Calculated properties

| formula | symmetry | case | theory | remark | result | observed |
|---|---|---|---|---|---|---|
| CuRhO₂ | P6₃/mmc | - | r²SCAN+U | - | rigidity modulus 46 GPa; tensile modulus 127 GPa | - |
| Cu2BeSiSe2S2 | C2 | (30-1) surface, slab: large | the study of adsorption in HSE06+D4 (starting from r²SCAN's structures) | - | adsorption energy E_ads of CO calculated using HSE06 with the D4 dispersion correction -0.73 eV | - |
| NiIr₃Zn₄ | Im3̄m | - | revTPSS | - | computed bandgap 0.0 eV | - |
| Sc2Pt8Si3Bi2 | Cmce | - | DFT (r2SCAN) | - | E_form -0.7 eV/atom | - |
| In2GaAs3 | P3m1 | - | r²SCAN+rVV10 | - | incompressibility 63 GPa | - |
| tricadmium silicate | P4/nmm | - | DFT (r2SCAN) | - | hole self-trapping energy 0.40 eV; self-trapped hole level depth 1.26 eV | - |
| Heusler Ru2TiAl | Fm-3m | - | DFT (r2SCAN) | - | incompressibility 227 GPa | - |
| AlB₂P₃ | Cc | - | hybrid DFT (HSE06) | - | computed min. direct gap 2.04 eV | - |
| CsSc₃Te₅ | C2/m | - | DFT (r2SCAN) | - | volume 34 Å3/atom | - |
| TlIn7P8 | R3m | - | r²SCAN+rVV10 | - | volume 26 Å3/atom | - |
| cubic tin(II) telluride | - | - | HSE06 with spin-orbit coupling | - | computed bandgap 0.1 eV | band gap 0.3 eV (NaCl type) |
| Ca₂NiSi₃ | Fddd | - | DFT-PBEsol | - | E_form -0.6 eV/atom | - |
| GeOF₂ | Pnnm | - | r²SCAN+rVV10 | - | mass density 4.90 g/cm^3; cohesion energy 4.45 eV/atom | - |
| V₈O₉ | P1̄ | - | hybrid DFT (HSE06) | - | volume 10 Å3/atom | - |
| infinite-layer BaFeO₂ | - | - | r²SCAN+U | - | computed bandgap 0.7 eV | - |
| Pb₂Si₂O₇ | C2 | (001) facet | DFT (r2SCAN) | - | surface energy 0.9 J m-2 | - |
| lanthanum arsenate | I4₁/a | - | hybrid DFT (HSE06) | - | high-frequency dielectric constant 3.53; lowest optical phonon frequency ω_opt(Γ) 114 cm⁻¹; highest zone-centre phonon wavenumber with the longitudinal-optical (LO) correction 901 cm⁻¹ | - |
| arsenic(III) oxide | Cc | - | hybrid DFT (HSE06) | - | computed bandgap 5.2 eV | As2O3 (phase not stated): band gap 4.0 eV (approximate value) |
| Mg5RhPd5Pb | Cmmm | - | DFT (r2SCAN) | - | volume 16 Å3/atom | - |
| K₂Os₂O₉ | P1̄ | - | r²SCAN+U | - | volume 16 Å3/atom | - |
| Cu₃Be₃AlSiTe₈ | P4̄ | (111) facet | r²SCAN+rVV10 | may be polar | surface energy 0.6 J m-2 | - |
| ThCoGe₂ | Cmcm | (131) facet | RPBE | on (131), next to Co and Th | DFT-RPBE energy of side-by-side H₂ dissociation products -0.21 eV | - |
| La₂OTe₂ | Ibam | - | DFT-PBEsol | - | volume 27 Å3/atom | - |
| SrPbS₄ | P4/nbm | (001) facet, against: TiO2 | r²SCAN+rVV10 | - | depth of the valence band maximum below the vacuum level in semilocal DFT 3.66 eV; electron affinity (semilocal DFT) 2.35 eV | - |
| Mg₂ZrO₄ | P4₁22 | Cu interstitial defect (Cuᵢ) | r²SCAN, against HSE06's band edges | - | donor ionization energy 1.02 eV; deepest defect level measured from the nearest band edge 2.19 eV | - |
| Zr₃WRe₅ | Cmcm | (100) facet | DFT (r2SCAN) | - | work function Φ 4.4 eV | - |
| AgReO4 | I41/a | - | DFT (r2SCAN) | - | total magnetic moment per atom 0.0 μB/atom | - |
| Zn₂GaS₃I | Pnma | - | HSE06+D3 | - | total magnetic moment per atom 0.0 μB/atom | - |
| Tc6CoIr3 | P21/m | neutral Co vacancy, Co-rich | DFT (r2SCAN) | - | formation enthalpy 2.3 eV | - |
| Ba₄Y₃F₁₇ | R3̄ | - | DFT (r2SCAN) | - | rigidity modulus 36 GPa; tensile modulus 94 GPa | - |
| Zr3Ta2Si3C | P63/mcm | - | DFT (r2SCAN) | - | mass density 8.47 g/cm^3; energy relative to competing phases -3 meV atom⁻¹; cohesion energy 6.97 eV/atom; N(EF) 0.18 per eV per atom | - |
| RbTa₈B₂Te₈ | Cm | - | DFT (r2SCAN) | - | rigidity modulus 11 GPa; tensile modulus 29 GPa | - |